Simulation summary

SnGeSi4O12 (No. 5), biaxial ε_∥ = -2%, (001) plane by rigid-ion Morse (force field) → mean atomic volume 14 Å3/atom
AlBP2 (No. 12) by vdW-DF-C09 → mean atomic volume 15 Å3/atom